First-principles data

C<sub>5</sub>Si (P-3m1, no. 164); PET-MAD-S 1.6 (machine-learned potential); shear modulus (Hill average) 312.9 GPa; Young's modulus (Hill average) 720.1 GPa; elastic constant C11 740.6 GPa; elastic constant C12 131.9 GPa; elastic constant C13 94.17 GPa; elastic constant C33 987.5 GPa